First-principles data

crystal  system  theory  remark  initial-state Zn 1s core-level shift (CLS) from the mean Zn binding energy in the defect-free film [eV]  initial-state Zn 1s core-level shift (CLS) from the same atom's binding energy in the pristine structure [eV]
a-InGaZnO<sub>4</sub> obtained at a quenching rate of 270 K ps⁻¹  Zn atom (neighbours O at 1.86, 1.90 and 2.00 Å; nearest metal Ga at 3.03 Å; 2.63 Å from the defect) at interstitial H (charge +1; as a hydroxyl; nearest metals Zn at 2.4 Å, Zn at 2.6 Å, In at 2.7 Å, Ga at 3.0 Å and In at 3.0 Å)  r2SCAN  not checked against measurements; a learned potential made the glass; includes a lasting rearrangement of the glass; without the cell's charged background, about 0.2 eV higher per unit of positive charge; with the core hole its sign may differ  0.53  0.70